According to PBEsol on r²SCAN geometries, the recoil ejection of GeH2 from the surface of Si0.5Ge0.5(100)-(2×1), with one H on each dimer atom, then modified (added HCl: 2.4 per nm²) (kick along the outward normal to the group GeH2 as a whole, which has 2 Ge-Si bonds to the surface and whose Ge lies 3.18 Å below the highest atom, 1.22 nm² cell at 0 K) (remark: not checked against measurements) has an energy required to fully detach neutral GeH2 without re-optimisation of either fragment of 4.61 eV.

At the RPBE on r²SCAN geometries level, the recoil ejection of Si from the surface of α-cristobalite SiO2(101) with 4.9 F per nm², then modified (O replaced by 2 F: 0.6 per nm²) (kick along the outward normal to the Si atom and not to its ligands, which has 2 Si-O and 2 Si-F bonds to the surface or its ligands and lies 1.00 Å below the highest atom, 1.63 nm² cell at 0 K) (remark: not checked against measurements) shows a frozen-geometry removal energy E_rem of neutral Si of 21.35 eV.

According to r²SCAN+rVV10 on r²SCAN geometries, the recoil ejection of In from the surface of InP(110) surface without adsorbates (PKA: In with 3 In–P bonds to the surface, depth from topmost atom: 0.64 Å, direction: outward normal, cell: 1.47 nm², temperature: 0 K) (remark: not checked against measurements) has a frozen-geometry removal energy E_rem of neutral In of 6.17 eV.

According to HSE06 on r²SCAN geometries, the recoil ejection of Br from the surface of hydroxylated m-HfO2(-111) (terminal OH: 2.3 nm⁻², bridging OH: 2.3 nm⁻²) with 0.8 nm⁻² Br replacing OH (outward normal impulse on an outermost bromine atom bound to the surface via 3 hafnium neighbors, 1.31 nm² simulation cell at 0 K) (remark: not checked against measurements) has a frozen-geometry removal energy E_rem of neutral Br of 4.92 eV.